Simulation summary

When the reaction O-H* + MoF6 → O-MoF5* + HF at a full inhibitor layer of (dimethylamino)trimethylsilane (bound by SiMe3(NMe2) + H* → SiC3H9* + C2H7N; 2.7 per nm²), less one molecule per cell, on non-crystalline Al₂O₃ with 7.2 surface OH groups per square nanometer (1.11 nm² periodic slab, gas held at 10 Pa) is calculated with transition-state theory on optB88-vdW//r2SCAN+rVV10 (remark: not checked against measurements; one patch of a glass that a learned potential made; the slab has a lower form; with estimated vibrations), the log10 of the net rate per site in s⁻¹, ignoring competing reactions (250 °C) is 2.2, the log10 of the net rate per site in s⁻¹, ignoring competing reactions (400 °C) is 1.5 and the log10 of the net rate per site in s⁻¹, ignoring competing reactions (550 °C) is 1.1.

We ran transition-state theory on optB88-vdW//r2SCAN+rVV10 on the reaction C4H9S* + H2 → BuSH + H* at a full inhibitor layer of butanethiol (bound by BuSH → C4H9S* + ½ H2; 5.6 per nm²) on clean TiN(100) (1.78 nm² periodic slab, gas held at 10 Pa) (remark: r2SCAN+rVV10 missed its lab check on layers' densities and losses; a higher saddle may lie on the way; an unconfirmed saddle; the loss may only thin the layer; with estimated vibrations) and found that its log10 of the net rate per site in s⁻¹, ignoring competing reactions (150 °C) is -9.8, its log10 of the net rate per site in s⁻¹, ignoring competing reactions (250 °C) is -6.2, its log10 of the net rate per site in s⁻¹, ignoring competing reactions (350 °C) is -3.8 and its log10 of the net rate per site in s⁻¹, ignoring competing reactions (450 °C) is -2.2.

We ran transition-state theory on HSE06-D3(BJ)//r2SCAN+rVV10 on the reaction N-H* + MoO2(acac)2 → N-MoO2(acac)* + Hacac (MoO2(acac)2 = bis(acetylacetonato)dioxomolybdenum) at a full inhibitor layer of acetylacetone (enol) (bound by Hacac + NH2* → C5H7O2* + NH3; 3.4 per nm²), less one molecule per cell, on amorphous Si₃N₄, surface groups: 4.3 NH₂/nm² + 4.3 NH/nm² (1.16 nm² periodic slab, gas held at 10 Pa) (remark: not checked against measurements; crowded by its periodic images; its edge-sharing tetrahedra may be unusually reactive; one patch of a glass that a learned potential made; the slab has a lower form; with estimated vibrations) and found that its log10 of the net rate per site in s⁻¹, ignoring competing reactions (150 °C) is -16.4, its log10 of the net rate per site in s⁻¹, ignoring competing reactions (250 °C) is -13.8 and its log10 of the net rate per site in s⁻¹, ignoring competing reactions (350 °C) is -12.1.

We ran transition-state theory on optB88-vdW//r2SCAN+rVV10 on the reaction [C8H17S]* + Hf(NMe2)4 → NMe2* + [C8H17S]Hf(NMe2)3 (Hf(NMe2)4 = tetrakis(dimethylamido)hafnium) at a full inhibitor layer of 1-octanethiol (bound by OctSH → C8H17S* + ½ H2; 6.1 per nm²), less one molecule per cell, on Cu (111), bare (1.48 nm² periodic slab, gas held at 10 Pa) (remark: not checked against measurements; from a constrained structure, not a true saddle; the final products' energy is unknown; with estimated vibrations) and found that its log10 of the net rate per site in s⁻¹, ignoring competing reactions (150 °C) is -68.4, its log10 of the net rate per site in s⁻¹, ignoring competing reactions (250 °C) is -56.4 and its log10 of the net rate per site in s⁻¹, ignoring competing reactions (350 °C) is -48.2.

When the reaction O-H* + HfCp(OMe)3 → O-Hf(OMe)3* + CpH (HfCp(OMe)3 = (cyclopentadienyl)trimethoxohafnium) on non-crystalline TiO₂ with 4.1 surface OH groups per square nanometer (1.46 nm² periodic slab, gas held at 10 Pa) is calculated with transition-state theory on rev-vdW-DF2//r2SCAN+rVV10 (remark: this method missed its lab check on sticking probabilities; a higher saddle may lie on the way; one patch of a glass that a learned potential made; with estimated vibrations), the log10 of the net rate per site in s⁻¹, ignoring competing reactions (150 °C) is 3.5, the log10 of the net rate per site in s⁻¹, ignoring competing reactions (250 °C) is 2.3, the log10 of the net rate per site in s⁻¹, ignoring competing reactions (350 °C) is 0.8 and the log10 of the net rate per site in s⁻¹, ignoring competing reactions (450 °C) is -0.3.

We ran transition-state theory on rev-vdW-DF2//r2SCAN+rVV10 on the reaction O-H* + HfCl4 → O-HfCl3* + HCl at a full inhibitor layer of acetic acid (bound by AcOH + OH* → C2H3O2* + H2O; 4.1 per nm²), less one molecule per cell, on amorphous MoO₃ with 4.1 OH/nm² (model of the native oxide on Mo) (1.46 nm² periodic slab, gas held at 10 Pa) (remark: not checked against measurements; a structure isn't fully relaxed; from a constrained structure, not a true saddle; one patch of a glass that a learned potential made; the reference layer relaxed to a lower form; the true top may be higher; with estimated vibrations) and found that its log10 of the net rate per site in s⁻¹, ignoring competing reactions (150 °C) is 4.2, its log10 of the net rate per site in s⁻¹, ignoring competing reactions (250 °C) is 4.0 and its log10 of the net rate per site in s⁻¹, ignoring competing reactions (350 °C) is 3.7.

When the reaction Ru(tmm)(CO)3 → C7H5O3Ru* + H* (by C-H scission; Ru(tmm)(CO)3 = tricarbonyl(trimethylenemethane)ruthenium) at a full inhibitor layer of hexanethiol (bound by HexSH → C6H13S* + ½ H2; 5.7 per nm²), less one molecule per cell, on Ru (0001), bare (1.57 nm² periodic slab, gas held at 10 Pa) is calculated with transition-state theory on optB88-vdW//r2SCAN+rVV10 (remark: not checked against measurements; assumes that the H is carried off; with estimated vibrations), the log10 of the net rate per site in s⁻¹, ignoring competing reactions (150 °C) is -10.6, the log10 of the net rate per site in s⁻¹, ignoring competing reactions (250 °C) is -8.8 and the log10 of the net rate per site in s⁻¹, ignoring competing reactions (350 °C) is -7.6.

We ran transition-state theory on rev-vdW-DF2//r2SCAN+rVV10 on the reaction O-H* + Ru(PhEt)(Et-chd) → O-Ru(PhEt)(Et-chd·H)* (Ru(PhEt)(Et-chd) = (1-ethyl-1,4-cyclohexadiene)(ethylbenzene)ruthenium) at a full inhibitor layer of butylphosphonic acid (bound by BuPO3H2 + OH* → PC4H10O3* + H2O; 0.7 per nm²) on methylated amorphous SiO2 (a model of SiOCH), with 2.8 Si-CH3 and 1.4 OH per nm² (1.45 nm² cell, gas at 10 Pa) (remark: not checked against measurements; one patch of a glass that a learned potential made; the product can fall back, so it assumes a further step that takes 1 s; the slab may have a lower form; with estimated vibrations) and found that its log10 of the net rate per site in s⁻¹, ignoring competing reactions (150 °C) is -19.5, its log10 of the net rate per site in s⁻¹, ignoring competing reactions (250 °C) is -18.9 and its log10 of the net rate per site in s⁻¹, ignoring competing reactions (350 °C) is -18.4.